{"compound": "scheelite ZrGeO₄", "method": "HSE06", "aa component of the lattice thermal conductivity tensor at 300 K (phonon Boltzmann equation, DFT-HSE06) [W/m·K]": 14.99, "lattice thermal conductivity along the b axis at 300 K from the Boltzmann transport equation with HSE06 [W/m·K]": 14.99, "κL along c at 300 K (HSE06, phonon BTE) [W/m·K]": 9.23, "Λ at κ_cum/κL = 0.5 (HSE06 phonon BTE, 300 K) [nm]": 32.7, "HSE06-BTE average κ_lat at 300 K with no isotope scattering [W/m·K]": 13.36, "Γ_4ph/Γ_total of heat-carrying modes (300 K, BTE, HSE06) [%]": 2.1}
{"compound": "Ra₂Cu₃O₅", "space_group": "#65", "method": "HSE06", "remark": "without scattering by spins", "aa component of the lattice thermal conductivity tensor at 300 K (phonon Boltzmann equation, DFT-HSE06) [W/m·K]": 5.63, "lattice thermal conductivity along the b axis at 300 K from the Boltzmann transport equation with HSE06 [W/m·K]": 4.15, "κL along c at 300 K (HSE06, phonon BTE) [W/m·K]": 2.66, "HSE06-BTE average κ_lat at 300 K with no isotope scattering [W/m·K]": 4.16, "largest principal value of the lattice thermal conductivity tensor at 300 K (HSE06, phonon BTE) [W/m·K]": 5.63}